Computed values

Within r2SCAN, a (010)-oriented surface of monoclinic Ba₃In₂As₄ (C2/m) (8.8 Å thick film) is found to have a VBM depth below vacuum of 3.84 eV.